We ran r2SCAN on the 193Ir nuclear gamma resonance (NGR) spectrum of orthorhombic YIrIn$_{4}$ intermetallic [Pmma] and found that its Ir Mössbauer ΔE$_{Q}$ is -1.20 mm/s, its principal EFG component V$_{zz}$ at the Ir site is -7.76 ×10²¹ V/m² and its quadrupole asymmetry parameter for iridium is 0.03. When the 57Fe nuclear gamma resonance (NGR) spectrum of tetragonal CeFeRhSi$_{2}$ (cerium iron rhodium silicide) [I$\bar{4}$m2] is calculated with r2SCAN, the Fe Mössbauer ΔE$_{Q}$ is 0.12 mm/s, the principal EFG component V$_{zz}$ at the Fe site is 0.69 ×10²¹ V/m², the quadrupole asymmetry parameter for iron is 0.38 and the local spin moment inside the Fe sphere is 1.48 μ_B. When the 197Au nuclear gamma resonance (NGR) spectrum of orthorhombic ScAuAl$_{2}$ intermetallic [Cmcm] is calculated with r2SCAN, the Au Mössbauer ΔE$_{Q}$ is 2.54 mm/s, the principal EFG component V$_{zz}$ at the Au site is 23.9 ×10²¹ V/m² and the quadrupole asymmetry parameter for gold is 0.18. We ran r2SCAN on the 193Ir nuclear gamma resonance (NGR) spectrum of orthorhombic YIrGa$_{4}$ intermetallic [Pmma] and found that its Ir Mössbauer ΔE$_{Q}$ is -1.36 mm/s, its principal EFG component V$_{zz}$ at the Ir site is -8.64 ×10²¹ V/m² and its quadrupole asymmetry parameter for iridium is 0.34. We ran r2SCAN on the 197Au Mössbauer spectrum of AuAs [P42/mmc] and found that its Au Mössbauer ΔE$_{Q}$ is 4.52 mm/s, its principal EFG component V$_{zz}$ at the Au site is 40.3 ×10²¹ V/m² and its quadrupole asymmetry parameter for gold is 0.60. When the 197Au Mössbauer spectrum of Ti4AuIn [Cmmm] is calculated with r2SCAN, the Au Mössbauer ΔE$_{Q}$ is -3.22 mm/s, the principal EFG component V$_{zz}$ at the Au site is -30.3 ×10²¹ V/m² and the quadrupole asymmetry parameter for gold is 0.00. When the 197Au nuclear gamma resonance (NGR) spectrum of orthorhombic Hf$_{2}$AuC (hafnium gold carbide) [Cmcm] is calculated with r2SCAN, the Au Mössbauer ΔE$_{Q}$ is 2.66 mm/s, the principal EFG component V$_{zz}$ at the Au site is 25.1 ×10²¹ V/m² and the quadrupole asymmetry parameter for gold is 0.13. When the 197Au nuclear gamma resonance (NGR) spectrum of tetragonal PdAu$_{2}$O$_{4}$ (palladium gold oxide) [P4/ncc] is calculated with r2SCAN, the Au Mössbauer ΔE$_{Q}$ is 0.89 mm/s, the principal EFG component V$_{zz}$ at the Au site is 8.13 ×10²¹ V/m² and the quadrupole asymmetry parameter for gold is 0.45. We ran r2SCAN on the 197Au nuclear gamma resonance (NGR) spectrum of orthorhombic NiPd$_{14}$Au intermetallic [Amm2] and found that its Au Mössbauer ΔE$_{Q}$ is 0.58 mm/s, its principal EFG component V$_{zz}$ at the Au site is 5.15 ×10²¹ V/m² and its quadrupole asymmetry parameter for gold is 0.61. When the 197Au nuclear gamma resonance (NGR) spectrum of orthorhombic Na$_{3}$AuGe$_{4}$ (sodium gold germanide) [Pmmn] is calculated with r2SCAN, the Au Mössbauer ΔE$_{Q}$ is -4.00 mm/s, the principal EFG component V$_{zz}$ at the Au site is -35.4 ×10²¹ V/m² and the quadrupole asymmetry parameter for gold is 0.64. We ran r2SCAN on the 197Au nuclear gamma resonance (NGR) spectrum of orthorhombic Nb$_{12}$AuAl$_{3}$ intermetallic [Pmmm] and found that its Au Mössbauer ΔE$_{Q}$ is 0.53 mm/s, its principal EFG component V$_{zz}$ at the Au site is 4.87 ×10²¹ V/m² and its quadrupole asymmetry parameter for gold is 0.42. We ran r2SCAN+rVV10 on the 193Ir Mössbauer spectrum of tetragonal Cs₂IrI₂Cl₄ [I4/mmm] and found that its Ir Mössbauer ΔE$_{Q}$ is 2.78 mm/s, its principal EFG component V$_{zz}$ at the Ir site is 18.0 ×10²¹ V/m² and its quadrupole asymmetry parameter for iridium is 0.00. We ran r2SCAN on the 197Au Mössbauer spectrum of Sr2Pt3AuSb4 [P-4m2] and found that its Au Mössbauer ΔE$_{Q}$ is -0.88 mm/s, its principal EFG component V$_{zz}$ at the Au site is -8.30 ×10²¹ V/m² and its quadrupole asymmetry parameter for gold is 0.00. When the 193Ir nuclear gamma resonance (NGR) spectrum of rhombohedral Ba$_{3}$CaIrO$_{6}$ (barium calcium iridium oxide) [R$\bar{3}$c] is calculated with r2SCAN, the Ir Mössbauer ΔE$_{Q}$ is -4.35 mm/s, the principal EFG component V$_{zz}$ at the Ir site is -28.2 ×10²¹ V/m² and the quadrupole asymmetry parameter for iridium is 0.12. When the 197Au nuclear gamma resonance (NGR) spectrum of monoclinic Pd$_{2}$Cu$_{2}$Ag$_{2}$Au intermetallic [C2/m] is calculated with r2SCAN, the Au Mössbauer ΔE$_{Q}$ is -0.93 mm/s, the principal EFG component V$_{zz}$ at the Au site is -8.75 ×10²¹ V/m² and the quadrupole asymmetry parameter for gold is 0.13. When the 193Ir Mössbauer spectrum of IrGa [P213] is calculated with r2SCAN, the Ir Mössbauer ΔE$_{Q}$ is 2.25 mm/s, the principal EFG component V$_{zz}$ at the Ir site is 14.6 ×10²¹ V/m² and the quadrupole asymmetry parameter for iridium is 0.00.